DFT results

TiTa2C3 [Immm], (103) surface by r²SCAN -> surface energy σ 1.79 J m⁻²